DFT results

According to WC, the (001) surface of karrooite (MgTi2O5) in Cmcm (15.0 Å film) (remark: doubtful: it includes the strain energy of another functional's geometry) has an E_surf of 1.37 J m⁻².

According to SevenNet-0 (machine-learned potential), the (100) surface of CoPtNi2Si4 in P21/m (7.7 Å film) has an E_surf of 1.02 J m⁻².

At the SevenNet-0 (machine-learned potential) level, a (001)-oriented surface of monoclinic ZrO2 in P21/c (10.4 Å thick layer) shows an E_surf of 1.22 J m⁻². When ZrO2 (monoclinic, P21/c) is measured, the mean surface energy is 3.4 J/m² (surface enthalpy, anhydrous surface, averaged over facets, calorimetry on nanoparticles).

According to DFT (LDA), a (001)-oriented surface of tetragonal MoSi2 (15.6 Å thick layer) (remark: doubtful: it includes the strain energy of another functional's geometry) has an E_surf of 2.77 J m⁻².

According to DFT-PBE, the (100) surface of InGaSb2 in Pmn21 (8.9 Å film) (remark: doubtful: it includes the strain energy of another functional's geometry) has an E_surf of 0.30 J m⁻².

According to EAM (force field), a (11-20)-oriented surface of hexagonal CoAgCu2 in P-6m2 (5.2 Å thick layer) has an E_surf of 1.46 J m⁻².

According to DFT (LDA), a (10-11)-oriented surface of trigonal IrTe2 (8.6 Å thick layer) has an E_surf of 0.79 J m⁻².

At the MACE-MPA-0 (machine-learned potential) level, the (100) surface of TiSi in Cmmm (5.4 Å film) shows an E_surf of 1.71 J m⁻².

According to DFT (r2SCAN), a (100)-oriented surface of tetragonal SrRu2As2 in I4/mmm (6.2 Å thick layer) has an E_surf of 1.50 J m⁻².

According to DFT (r2SCAN), the (10-10) surface of LaPd2Zn in P63/mmc (7.6 Å film) (remark: doubtful: it includes the strain energy of another functional's geometry) has an E_surf of 1.49 J m⁻².

According to DFT (LDA), a (10-10)-oriented surface of trigonal LiAuSn2 in P-3m1 (14.9 Å thick layer) has an E_surf of 0.83 J m⁻².

According to DFT-PBE, the (110) surface of Si2N2O in Cmc21 (9.4 Å film) (remark: doubtful: it includes the strain energy of another functional's geometry) has an E_surf of 1.80 J m⁻².

At the DFT-PBE level, a (100)-oriented surface of orthorhombic MgSiN2 in Pna21 (13.2 Å thick layer) (remark: doubtful: it includes the strain energy of another functional's geometry) shows an E_surf of 1.88 J m⁻².

According to WC, the (001) surface of PdP2 in C2/c (12.4 Å film) (remark: doubtful: it includes the strain energy of another functional's geometry) has an E_surf of 1.67 J m⁻².

According to DFT (LDA), a (110)-oriented surface of orthorhombic TiMoSi4 in F222 (8.1 Å thick layer) has an E_surf of 2.75 J m⁻².

According to DFT-PBE, a (111)-oriented surface of L12 NiAu3 in Pm-3m (6.8 Å thick layer) (remark: doubtful: it includes the strain energy of another functional's geometry) has an E_surf of 0.78 J m⁻².

At the PET-MAD-S 1.6 (machine-learned potential) level, a (010)-oriented surface of orthorhombic ordered NbAs0.5P0.5 in Imm2 (8.5 Å thick layer) shows an E_surf of 2.56 J m⁻².

At the PET-OMat-S (machine-learned potential) level, a (110)-oriented surface of tetragonal ordered Hf0.5Ti0.5N in P4/mmm (11.1 Å thick layer) shows an E_surf of 1.12 J m⁻².

According to EAM (force field), a (110)-oriented surface of orthorhombic Fe2CoCu in Pmmm (6.0 Å thick layer) has an E_surf of 1.50 J m⁻².

According to revTPSS, the (001) surface of cubic CsO4Cl in F-43m (12.1 Å film) (remark: doubtful: it includes the strain energy of another functional's geometry) has an E_surf of 0.03 J m⁻².

At the PBE+D3(BJ) level, a (100)-oriented surface of tetragonal GaIn2NAs2 in I-4m2 (8.0 Å thick layer) (remark: doubtful: it includes the strain energy of another functional's geometry) shows an E_surf of 0.75 J m⁻².

According to optB88-vdW, a (100)-oriented surface of orthorhombic SnSi2CGe2 in Imm2 (3.6 Å thick layer) (remark: doubtful: it includes the strain energy of another functional's geometry) has an E_surf of 0.77 J m⁻².

At the r²SCAN+rVV10 level, a (001)-oriented surface of B19 MoPt (4.9 Å thick layer) (remark: doubtful: it includes the strain energy of another functional's geometry) shows an E_surf of 2.56 J m⁻².

According to DFT (LDA), a (11-20)-oriented surface of WC-type MoP (9.7 Å thick layer) (remark: doubtful: it includes the strain energy of another functional's geometry) has an E_surf of 2.92 J m⁻².

At the DFT (r2SCAN) level, the (100) surface of NbP in I41md (10.0 Å film) (remark: doubtful: it includes the strain energy of another functional's geometry) shows an E_surf of 2.78 J m⁻².

According to DFT-PBE, a (100)-oriented surface of β-Ga2O3 (6.1 Å thick layer) has an E_surf of 0.43 J m⁻².

At the MACE-MPA-0 (machine-learned potential) level, a (0001)-oriented surface of corundum-type Ti2O3 in R-3c (9.3 Å thick layer) shows an E_surf of 1.19 J m⁻².

At the PET-OMat-S (machine-learned potential) level, a (001)-oriented surface of tetragonal Hf2Au in I4/mmm (17.3 Å thick layer) shows an E_surf of 2.34 J m⁻².

According to DFT-PBE, a (11-20)-oriented surface of trigonal PtSTe in P3m1 (7.7 Å thick layer) has an E_surf of 0.80 J m⁻².

At the PET-MAD-S 1.6 (machine-learned potential) level, a (11-20)-oriented surface of rhombohedral ordered Ga0.4Al0.6As in R3m (6.1 Å thick layer) shows an E_surf of 0.82 J m⁻².

According to DFT-PBE, a (110)-oriented surface of sphalerite-type CdSe (10.8 Å thick layer) has an E_surf of 0.28 J m⁻².

At the DFT-PBEsol level, a (101)-oriented surface of tetragonal CuO in P42/mmc (5.1 Å thick layer) shows an E_surf of 0.63 J m⁻².